Crystal & System & Functional & Remark & Energy as two hydroxyls less that as the whole molecule [eV] \\
\hline
one added water molecule (whole or as two hydroxyls) in amorphous Ga-Zn oxide (Ga:Zn = 1:2) & at a site beside a void where it rests at charge 0 as two hydroxyls, with O bonded to Ga at 1.86 Å, Ga at 1.88 Å, and O bonded to Zn at 2.01 Å, Zn at 2.06 Å, Zn at 2.07 Å & DFT-r2SCAN & a learned potential made the glass; not checked against measurements, and a related check on crystals missed; one site in one model; includes a lasting rearrangement of the glass & -0.23 \\